DFT results

Compound, Symmetry, System, Theory, Computed energy gap [eV]
ScSnIO6, P312, "+2.4% biaxial strain in the (0001) plane, other dimensions held", DFT (PBEsol), 1.06